{"formula": "gas-phase dissociative electron attachment e⁻ + SiMe2(nBu) → SiMe(nBu) + CH3⁻", "xc": "PBE0-D3(BJ)//ωB97X-D3(BJ)", "remark": "not checked against measurements", "thermochemical threshold energy at 0 K [eV]": 2.91}